PET-OMAD-S (machine-learned potential) run on Zr2RuPt3Si4 (P-4m2), at 5 GPa finished: mean atomic volume = 15 Å3/atom
PET-OMat-S (machine-learned potential) run on KReF6 (Fm-3m), +1% uniaxial strain along [110] finished: mean atomic volume = 24 Å3/atom
EAM (force field) run on Cu4Ag3Ni (Pmm2) finished: mean atomic volume = 14 Å3/atom
DFT (PBEsol) run on B4P3As (R3m) finished: mean atomic volume = 12 Å3/atom
SevenNet-l3i5 (machine-learned potential) run on Sc2AsSb (R-3m) finished: mean atomic volume = 23 Å3/atom
DFT (PBEsol) run on AuRu4Ta (F-43m) finished: mean atomic volume = 15 Å3/atom
Stillinger-Weber (force field) run on Zn3STe2 (P3m1), [1-100] axis strained uniaxially by +0.5% finished: mean atomic volume = 26 Å3/atom
DFT (PBEsol) run on BeHgPbSe4 (I-4) finished: mean atomic volume = 26 Å3/atom